CuNa2O4Rh (P2/m) by r2SCAN => heat of formation -1.3 eV/atom
GeSSe (Pmm2) by r2SCAN+rVV10 => mean atoms-in-molecules (AIM) charge on Ge 1.21 e, mean atoms-in-molecules (AIM) charge on Se -0.50 e, mean atoms-in-molecules (AIM) charge on S -0.71 e
LaRhPdGe2 (P4/nmm) by r2SCAN => elastic stiffness C11 190 GPa, elastic stiffness C12 75.9 GPa, elastic stiffness C13 114 GPa, elastic stiffness C33 177 GPa, elastic stiffness C44 48.4 GPa, elastic stiffness C66 10.2 GPa
FeTa2 (I4/mmm) by r2SCAN => n(Ta 5d) per atom summed over filled states 4.0, centroid of the occupied Ta 5d PDOS (EF = 0) -2.53 eV, n(Fe 3d) per atom summed over filled states 6.8, centroid of the occupied Fe 3d PDOS (EF = 0) -2.27 eV
Al2As2CsO7Rb (Imm2) by r2SCAN => electron effective mass 1.20 m_e
Y6S5 (C2/m) by r2SCAN => elastic stiffness C11 148 GPa, elastic stiffness C12 52.1 GPa, elastic stiffness C13 68.1 GPa, elastic stiffness C22 148 GPa, elastic stiffness C23 65.4 GPa, elastic stiffness C33 132 GPa
C2CoLa (P4_1) by r2SCAN => Drude plasma frequency 0.29 eV, RMS Fermi velocity 1.07 ×10⁵ m/s, product of electrical resistivity ρ and carrier mean free path λ 679 ×10⁻¹⁶ Ω m², smallest intraband plasma frequency 0.21 eV, ωp,max 0.32 eV, figure of merit ρλ along the optimal transport axis 570 ×10⁻¹⁶ Ω m²
CoIr5Mo2 (Amm2) by r2SCAN => rigidity modulus 178 GPa, elastic modulus 453 GPa, Poisson's coefficient ν 0.27, volumetric mass density 17.9 g/cm³, hydrostatic bulk modulus 333 GPa, elastic anisotropy index Aᵁ 0.09
Ag4Te4Ti (I-42m) by HSE06 => calculated VBM–CBM gap 1.6 eV
NaLiTl2Cl4 (Imma) by r2SCAN+rVV10 => heat of formation -1.6 eV/atom
IrMnZn2 (P4/mmm) by r2SCAN => net magnetic moment μ 0.0 Bohr magnetons per atom
CuSiO3·H2O dioptase by r2SCAN => closest H–O contact distance 0.97 angstrom, closest Si–O contact distance 1.61 angstrom, closest Cu–O contact distance 1.94 angstrom